First-principles data

BaAuGe [P-6m2], (11-20) surface, 11.1 Å film by hybrid DFT (HSE06) -> WF 3.27 eV
HfPdAgIn [F-43m], (110) facet, 11.6 Å film by MGGAC -> WF 4.40 eV
TiRhCoSn [F-43m], Ga atom occupying a Sn lattice site (GaSn), 1 in 8 by DFT (r2SCAN) (remark: not the ground state) -> DOS near EF (about ±0.4 eV) 0.266 states/eV per atom, spin polarization near the Fermi level 82.02 %, total magnetic moment per cell 15 Bohr magnetons, largest on-site spin moment 1.614 Bohr magnetons
CoAs2O6 [P-31m], (10-11) surface, 6.1 Å film by HISS (remark: not the ground state) -> largest on-site spin moment 2.720 Bohr magnetons
Na3Ca3InP4 [P63mc], Sn substituting for In, 1 in 4 by hybrid DFT (HSE06) (remark: doubtful: the k-mesh, or the interpolation on it, may be too coarse) -> calculated maximum gap around the Fermi energy 1.348 eV
ScAgCuIn [F-43m], (110) facet, 6.9 Å film by hybrid DFT (HSE06) (remark: doubtful: it includes the strain energy of another functional's geometry) -> surface energy σ 1.23 J/m^2
Cd2OS [Cmc21], (110) surface, 10.5 Å film by DFT (r2SCAN) (remark: doubtful: the cells may differ in a second way, such as a distortion that only some of them made, so their differences needn't come from the stated change) -> VBM depth below vacuum 5.88 eV
ScHfP2 [I41/amd] by DFT-PBEsol -> lowest ω_opt(Γ) (< 0 if imaginary) 91.61 cm-1
Ti8PdSi2Sb4 [C2], neutral Si vacancy, 30-atom cell by DFT (r2SCAN) -> average displacement of first-nearest-neighbor atoms away from the defect site -0.040 Å, largest host-atom relaxation distance 0.126 Å
ordered In0.2Ga0.6Al0.2P [Cm], (010) facet, 7.8 Å film by DFT (LDA) (remark: doubtful: it includes the strain energy of another functional's geometry) -> surface energy σ 0.94 J/m^2
ZrIrGa5 [P4/mmm], neutral Ir vacancy (VIr), 28-atom cell by DFT (LDA) -> DOS near EF (about ±0.4 eV) 0.357 states/eV per atom
Pt3In4 [R-3m], Cd atom occupying an In lattice site (CdIn) (7-fold site), 1 in 16 by optB86b-vdW -> DOS near EF (about ±0.4 eV) 0.411 states/eV per atom
CdPtRh2O6 [Cmmm], S atom occupying an O lattice site (SO) (2-fold site), 1 in 24 by hybrid DFT (HSE06) -> substitution energy E_sub 1.57 eV
TaS2 (tantalum disulphide) [R-3m], O atom occupying a S lattice site (OS), 3.12% O by rVV10 (remark: doubtful: a reported test of magnetic order or of stability may not show what is said of it) -> DOS near EF (about ±0.4 eV) 0.377 states/eV per atom
CaRh2GaSi [I4mm], (100) facet, 8.2 Å film by MS0 -> DOS near EF (about ±0.2 eV) 0.549 states/eV per atom
Sr2AgPd3Al4 [P-4m2] by DFT (r2SCAN) -> density ρ 5.752 g/cm3, average distance from each atom to its closest neighbor 2.710 Å, mean bond length at the Ag site for 4-fold coordination 2.587 Å